Computed values

Crystal  Symmetry  System  Functional  Result
TiSSe  -  2D form  DFT (PBEsol)  lattice constant a 3.409 Å; mean distance to the nearest neighbour 2.441 Å; height between the outermost atoms 2.973 Å
trigonal RhCo  No. 156  -  DFT (PBEsol)  lattice constant a 2.614 Å; lattice constant c 33.05 Å; density 11.00 g/cm³; mean distance to the nearest neighbour 2.522 Å